Computed values

the reaction Hf(NH3)Br2* → Hf(NH2)Br2* + H* on Hf/N-terminated HfN(100) was studied in rev-vdW-DF2 (remark: this method missed its lab check; the barrier may be too low, as DFT didn't follow the whole path), where its E$_{TS}$ − E$_{IS}$, with the adsorbed reactant as initial state equals 0.62 eV.
Within rev-vdW-DF2, Si$_2$H$_6$(ads) → SiH$_3$SiH$_2$(ads) + H(ads) on Si-terminated tetragonal WSi$_2$(112), CO-precovered at 9.6 nm⁻² (1.24 nm² cell) (remark: this method missed its lab check on clean surfaces' barriers; the surface itself rearranges; the layer rearranges into a lower form than its reference; an adsorbed state may be short-lived; the layer has a lower arrangement that the search missed; counts from the reactant's rearranged layer; the search may have missed a lower arrangement of the layer; may include a further rebuilding of the surface; the layer is metastable; the top lies below the separated reactants or products) is found to have an E$_{TS}$ − E$_{IS}$, with the adsorbed reactant as initial state of 0.99 eV.
Within r²SCAN+rVV10//rev-vdW-DF2, HCOOH* → HCO* + OH* on (CH$_3$)$_3$CN-precovered Mo(110) (1.7 (CH$_3$)$_3$CN/nm²) (1.75 nm² cell) (remark: the same calculation in rev-vdW-DF2 missed its lab check on clean surfaces' barriers) is found to have an E$_{TS}$ − E$_{IS}$, with the adsorbed reactant as initial state of 0.27 eV and an activation energy of the reverse reaction from the separately adsorbed products of 1.94 eV.
Within optB88-vdW//rev-vdW-DF2, the reaction CHNH2* → CHNH* + H* on Si-terminated Mo5Si3(110) (remark: the same calculation in rev-vdW-DF2 missed its lab check) is found to have an E$_{TS}$ − E$_{IS}$, with the adsorbed reactant as initial state of 1.24 eV.
Al(CH$_3$)$_2$Cl(a) → Al(CH$_3$)$_2$(a) + Cl(a) on Al-terminated Al$_3$Ta(110) predosed to a coverage of 5.7 I atoms/nm² (1.4 nm² cell) was studied in optB88-vdW//rev-vdW-DF2 (remark: the same calculation in rev-vdW-DF2 missed its lab check on clean surfaces' barriers; the layer rearranges into a higher form than its reference, and a lower one may exist), where its E$_{TS}$ − E$_{IS}$, with the adsorbed reactant as initial state equals 0.64 eV.
the reaction Ru(hfac)2(CO)2* → Ru(CF3C(O)CC(CF3)O)(hfac)(CO)2* + H* on Ru(0001) precovered with 3.8 CO per nm² (1.59 nm² cell, hfac: hexafluoroacetylacetonate) was studied in r²SCAN+rVV10//rev-vdW-DF2 (remark: the same calculation in rev-vdW-DF2 missed its lab check on clean surfaces' barriers; the barrier may be too high, as the path starts above the reactants' lowest state), where its E$_{TS}$ − E$_{IS}$, with the adsorbed reactant as initial state equals 0.92 eV and its transition-state energy relative to that on the clean surface, both referenced to the gas phase equals 0.25 eV.
SiCl$_3$CH$_3$(ads) → CH$_3$(ads) + SiCl$_3$(ads) on NiSi(010) (Ni–Si termination, axis order b < a < c) was studied in r²SCAN+rVV10//rev-vdW-DF2 (remark: the same calculation in rev-vdW-DF2 missed its lab check; a lower path, on which other bonds change too, may exist; only an estimate, as no saddle converged), where its E$_{TS}$ − E$_{IS}$, with the adsorbed reactant as initial state equals 1.65 eV and its transition-state energy referenced to the vapour-phase reactant equals 1.16 eV.
the surface reaction SiH$_4$* → SiH$_3$* + H* over PtSi(011), Si-terminated, axes b < a < c, with a preadsorbed F density of 5.7 per nm² (1.58 nm² cell) was studied in rev-vdW-DF2 (remark: this method missed its lab check on clean surfaces' barriers; the surface itself rearranges; the layer rearranges into a lower form than its reference; it may split as it lands; the layer has a lower arrangement that the search missed; counts from the reactant's rearranged layer), where its E$_{TS}$ − E$_{IS}$, with the adsorbed reactant as initial state equals 0.49 eV.
Within r²SCAN+rVV10//rev-vdW-DF2, the reaction CH2CHCHCH* → CH2CHCCH* + H* on Rh(100) (remark: the same calculation in rev-vdW-DF2 missed its lab check) is found to have an E$_{TS}$ − E$_{IS}$, with the adsorbed reactant as initial state of 0.25 eV.
Within RPBE//rev-vdW-DF2, CCO* dissociation into CO* and C* on the Al/Ru-terminated RuAl(110) surface is found to have an E$_{TS}$ − E$_{IS}$, with the adsorbed reactant as initial state of 0.42 eV.
Zn–hfac bond scission in Zn(hfac)* on copper(111), leaving Zn* and hfac* (hfac: hexafluoroacetylacetonate) was studied in RPBE//rev-vdW-DF2 (remark: only an estimate, as no saddle converged), where its E$_{TS}$ − E$_{IS}$, with the adsorbed reactant as initial state equals 2.58 eV.
Within rev-vdW-DF2, the reaction tmeda* → CH3N(CH3)CH2CHN(CH3)CH3* + H* on Al-terminated NiAl(100) (tmeda: tetramethylethylenediamine) (remark: this method missed its lab check) is found to have an E$_{TS}$ − E$_{IS}$, with the adsorbed reactant as initial state of 1.23 eV and a transition-state energy referenced to the vapour-phase reactant of -0.51 eV.
the SiH$_3$N(CH$_3$)$_2$* → N(CH$_3$)$_2$* + SiH$_3$* step on Si-terminated CoSi$_2$(111) already holding 1.8 PF$_3$* per nm² (1.12 nm² cell) was studied in RPBE//rev-vdW-DF2 (remark: a lower path may have been missed; the reactant is unbound in this method, so this means little), where its E$_{TS}$ − E$_{IS}$, with the adsorbed reactant as initial state equals 0.45 eV.
AlH(CH$_3$)$_2$(ads) → AlH(CH$_3$)(ads) + CH$_3$(ads) on Al$_3$Ti(110) (Al termination, Al precoverage 17.1 nm⁻²) (1.4 nm² cell) was studied in optB88-vdW//rev-vdW-DF2 (remark: the same calculation in rev-vdW-DF2 missed its lab check on clean surfaces' barriers; the barrier may be too high, as the path starts above the reactants' lowest state), where its E$_{TS}$ − E$_{IS}$, with the adsorbed reactant as initial state equals 0.47 eV, its activation energy of the reverse reaction from the separately adsorbed products equals 0.23 eV and its transition-state energy referenced to the vapour-phase reactant equals -0.77 eV.
Within r²SCAN+rVV10//rev-vdW-DF2, dissociation of adsorbed Si$_2$Cl$_6$ into 2 SiCl$_3$* on the Si-terminated (111) surface of C54-TiSi$_2$ precovered with 8.8 CH$_3$ nm⁻² (1.36 nm² cell) (remark: the same calculation in rev-vdW-DF2 missed its lab check on clean surfaces' barriers; the surface itself rearranges; the layer rearranges into a higher form than its reference, and a lower one may exist; may include a further rebuilding of the surface; only an estimate, as no saddle converged) is found to have an E$_{TS}$ − E$_{IS}$, with the adsorbed reactant as initial state of 4.69 eV and a transition-state energy referenced to the vapour-phase reactant of 4.24 eV.
Within RPBE//rev-vdW-DF2, CH$_2$CH(ads) → C$_2$H$_2$(ads) + H(ads) on Al/Cu-terminated η2-CuAl(001) in the b < c < a axis setting is found to have an E$_{TS}$ − E$_{IS}$, with the adsorbed reactant as initial state of 1.03 eV.
the reaction Si3H8* → SiH3SiHSiH3* + H* on Co/Si-terminated CoSi(100) precovered with 3.2 Me-amd per nm² (1.56 nm² cell, Me-amd: N,N'-dimethylacetamidinate) was studied in optB88-vdW//rev-vdW-DF2 (remark: the same calculation in rev-vdW-DF2 missed its lab check on clean surfaces' barriers; it may split as it lands; the layer has a lower arrangement that the search missed; the barrier may be far too high, as the path may not begin at the reactant's lowest pose), where its E$_{TS}$ − E$_{IS}$, with the adsorbed reactant as initial state equals 1.60 eV.
the dissociation of SiCl$_2$OCH$_3$* into SiClOCH$_3$* and Cl* on the Si-terminated HfSi(210) surface (lattice parameters b < c < a) was studied in optB88-vdW//rev-vdW-DF2 (remark: the same calculation in rev-vdW-DF2 missed its lab check), where its E$_{TS}$ − E$_{IS}$, with the adsorbed reactant as initial state equals 0.03 eV.
Within optB88-vdW//rev-vdW-DF2, cleavage of SiCl$_4$* into SiCl$_3$* + Cl* on a Mo$_3$Si(110) slab terminated by Si and pre-covered by 3.7 PF$_3$ per nm² (1.35 nm² cell) (remark: the same calculation in rev-vdW-DF2 missed its lab check on clean surfaces' barriers; a lower path may have been missed; DFT didn't follow the whole path) is found to have an E$_{TS}$ − E$_{IS}$, with the adsorbed reactant as initial state of 0.87 eV and a transition-state energy referenced to the vapour-phase reactant of 0.16 eV.
Within r²SCAN+rVV10//rev-vdW-DF2, the reaction RuCl2(CO)3* → RuCl2(CO)2* + CO* on Ru/Si-terminated CsCl-type RuSi(110) precovered with 3.1 N(CH3)2 per nm² (0.97 nm² cell) (remark: the same calculation in rev-vdW-DF2 missed its lab check on clean surfaces' barriers; the surface itself rearranges; the layer rearranges into a higher form than its reference, and a lower one may exist; further bonds break past the saddle) is found to have an E$_{TS}$ − E$_{IS}$, with the adsorbed reactant as initial state of 0.73 eV, a transition-state energy referenced to the vapour-phase reactant of -2.75 eV and a transition-state energy relative to that on the clean surface, both referenced to the gas phase of 0.15 eV.
the reaction AlCl3* → AlCl2* + Cl* on Al-terminated γ-TiAl(110) precovered with 4.4 N(CH3)2 per nm² (1.37 nm² cell) was studied in r²SCAN+rVV10//rev-vdW-DF2 (remark: the same calculation in rev-vdW-DF2 missed its lab check on clean surfaces' barriers; the surface itself rearranges; the layer rearranges into a higher form than its reference, and a lower one may exist; the saddle has no imaginary mode on a rigid slab; the slab's lower magnetic state isn't used), where its E$_{TS}$ − E$_{IS}$, with the adsorbed reactant as initial state equals 0.26 eV.
Within optB88-vdW//rev-vdW-DF2, dissociation of adsorbed SiHI$_3$ into adsorbed SiHI$_2$ and adsorbed I on Ni-terminated δ-Ni$_2$Si(100), axes ordered b < a < c, at a PF$_3$ precoverage of 2.9 nm⁻² (1.05 nm² cell) (remark: the same calculation in rev-vdW-DF2 missed its lab check on clean surfaces' barriers; the layer rearranges into a higher form than its reference, and a lower one may exist; an adsorbate has partly split; an adsorbed state may be short-lived) is found to have an E$_{TS}$ − E$_{IS}$, with the adsorbed reactant as initial state of 0.25 eV.
the reaction CH3CH2NCH2* → CH2CH2NCH2* + H* on Al-terminated Ni2Al3(10-11) was studied in RPBE//rev-vdW-DF2, where its E$_{TS}$ − E$_{IS}$, with the adsorbed reactant as initial state equals 1.91 eV and its transition-state energy referenced to the vapour-phase reactant equals 0.21 eV.
the reaction SiH3N(CH3)2* → N(CH3)2* + SiH3* on Si-terminated NbSi2(10-12) precovered with 13.7 Si per nm² (1.53 nm² cell) was studied in RPBE//rev-vdW-DF2 (remark: the surface itself rearranges; the layer has a lower arrangement that the search missed), where its E$_{TS}$ − E$_{IS}$, with the adsorbed reactant as initial state equals 0.55 eV.